Calculated properties

[r2SCAN meta-GGA] tetragonal Ru2CsP2 in I4/mmm: density of states within about 0.4 eV of the Fermi level = 0.449 states/eV per atom, shear modulus (Hill average) = 34.42 GPa, Young's modulus (Hill average) = 86.26 GPa, elastic constant C11 = 140.4 GPa, elastic constant C12 = 84.82 GPa, elastic constant C13 = 23.70 GPa
[r2SCAN meta-GGA] cubic PtIrGe in F-43m, Pt_i× defect, 24-atom supercell: density of states within about 0.4 eV of the Fermi level = 0.325 states/eV per atom
[HSE06 hybrid DFT] ZrCo3Si2 in P6/mmm, Ge substituting for Si, 1 in 12: density of states within about 0.4 eV of the Fermi level = 0.322 states/eV per atom
[r2SCAN meta-GGA] Hf2Pt8AlNi5 in Cm, middle pair: density of states within about 0.4 eV of the Fermi level = 0.651 states/eV per atom, spin polarisation near the Fermi level = -38.90 %, net spin moment of the cell = 8.777 μB, largest spin moment on one atom = 0.986 μB
[HSE06 hybrid DFT] hexagonal Al3Rh2Hf3 in P-62m: density of states within about 0.4 eV of the Fermi level = 0.377 states/eV per atom
[r²SCAN+D3(BJ)] monoclinic NbMo2VS8 in Cm, v_S× defect (site 8 of 8), 24-atom supercell: density of states within about 0.4 eV of the Fermi level = 0.396 states/eV per atom
[r²SCAN+SOC] tetragonal Ag2Pd4La in I4/mmm, V_La× defect, 28-atom supercell (remark: doubtful: the average over energy may be far from the value at the Fermi level itself, and can even change the other way): density of states within about 0.4 eV of the Fermi level = 0.427 states/eV per atom
[SCAN+rVV10] delafossite CoPdO2, As_O defect, 1 out of 14 (remark: doubtful): density of states within about 0.4 eV of the Fermi level = 0.296 states/eV per atom
[r²SCAN+SOC] tetragonal NiPtCa2N in P4/mmm, Sn_Pt defect, 1 out of 6: density of states within about 0.4 eV of the Fermi level = 0.461 states/eV per atom
[r2SCAN meta-GGA] Hf5Pt3 in I4/mcm, neutral Pt vacancy (8-fold site), 32-atom cell: density of states within about 0.4 eV of the Fermi level = 0.966 states/eV per atom
[DFT (PBEsol)] tetragonal SnPd5Si in P4/mmm, Al_Si defect, 1 out of 4: density of states within about 0.4 eV of the Fermi level = 0.235 states/eV per atom
[r2SCAN meta-GGA] trigonal MoNb2TaC2 in P3m1, Si_C defect (next to 6 Nb), 1 out of 8: density of states within about 0.4 eV of the Fermi level = 0.392 states/eV per atom
[DFT (PBEsol)] cubic MoW3 in Fm-3m, Re_W defect (next to 8 W), 1 out of 24 (remark: doubtful): density of states within about 0.4 eV of the Fermi level = 0.582 states/eV per atom
[DFT (PBEsol)] tetragonal CuPdHf2 in P4/mmm, Zr_Hf defect, 1 out of 16: density of states within about 0.4 eV of the Fermi level = 0.900 states/eV per atom
[HSE06+D3(BJ)] TiS2 in P-3m1: density of states within about 0.4 eV of the Fermi level = 0.031 states/eV per atom
[AM05] orthorhombic VTi7Si8 in Pmmm, As_Si defect (next to 4 Si, 7 Ti and 1 V), 1 out of 16: density of states within about 0.4 eV of the Fermi level = 0.671 states/eV per atom